crystal & symmetry & system & theory & remark & electron effective mass [m_e] \\
\hline
monoclinic HfO2 & P21/c & - & PBEsol & - & 1.26 \\
Hf3ZrO8 & P-4m2 & -1% biaxial strain in the (100) plane & PBE & - & 1.01 \\
CuBiSCl2 & Cmcm & +1% strain applied along the [100] axis & LDA & - & 0.37 \\
Al2B2N3As & Pmm2 & at a pressure of 4 GPa & rev-vdW-DF2 & - & 0.24 \\
SnGeSb4Te8 & - & sheet, uniaxial strain of +2% parallel to the shortest primitive vector & PBE & - & 0.11 \\
Sn4Ge2HfSiO16 & Fmmm & under +1.2% shear between [001] and [010] & r2SCAN & - & 0.27 \\
Hf2ZrS6 & P-3m1 & - & optB88-vdW & - & 0.64 \\
ScAgOS & I-4m2 & - & r2SCAN & - & 0.36 \\
SnGeSiN4 & Pm & +0.5% strain applied along the [100] axis & PBE+D3(BJ) & - & 0.30 \\
Pb2SnHf3O9 & P-3m1 & - & PBEsol & - & 0.27 \\
InAuS3 & C2/c & +1.2% biaxial strain in the (100) plane & PBEsol & - & 0.69 \\
SnSi7 & P-43m & - & PBE & doubtful: the gap is so narrow that the bands may be inverted & 0.24 \\
YAl3O6 & C2/m & -3.6% isotropic strain within the (001) plane & vdW-DF-cx & - & 0.47 \\
TiSiC2 & P3m1 & -0.75% isotropic strain within the (0001) plane & PBEsol & doubtful & 0.27 \\
KRbInNaCl6 & F-43m & - & PBEsol & - & 0.42 \\
BaPbZr2O6 & P4/mmm & - & PBE & - & 0.92 \\